Simulation summary

Within r²SCAN, a H interstitial defect in CaF₂ in Fm3̄m (defect charge of +1) is found to have a Bader charge of F (mean over 2 atoms 1.1 Å from the defect's centre) of -0.81 e, a Bader charge of Ca (mean over 2 atoms 2.3 Å from the defect's centre) of 1.67 e, a Bader charge of F (mean over 8 atoms 3.0 Å from the defect's centre) of -0.85 e, a Bader charge of Ca (mean over 3 atoms 3.4 Å from the defect's centre) of 1.69 e and a Bader charge of F (mean over 4 atoms 4.2 Å from the defect's centre) of -0.84 e. gaseous CHClBr2 (name: dibromochloromethane) was studied in ωB97M-V//ωB97X-D3(BJ), where its Br 4p share of the orbital emptied by vertical ionization equals 94 %, its Cl 3p share of the orbital emptied by vertical ionization equals 6 % and its root-mean-square radius of the orbital emptied by vertical ionization equals 2.1 Å. Within rev-vdW-DF2, the elementary step CH₂CHCHCO* + * → CHCHCHCO* + H* on Rh(111) is found to have a C-H distance in the transition state (breaking bond) of 1.61 Å, a magnitude of the transition state's imaginary frequency (rigid slab) of 777 cm-1, a net Bader charge on the adsorbate in the transition state of -0.59 e and a zero-point correction to the forward barrier of -0.18 eV. Within LDA, HfO₂ (polar orthorhombic Pca2₁) doped with Sr on 3.12% of the cation sublattice and charge-balanced by vacancies on 1.56% of O sites ((001)-oriented film, ε = -1% (biaxial), one Hf₃₁SrO₆₃ special quasirandom structure, monodomain, x1 along the long cell axis, x3 along P referenced to fluorite) (remark: not checked against measurements) is found to have an elastic constant C44 of 94 GPa, an elastic constant C55 of 98 GPa and an elastic constant C66 of 136 GPa.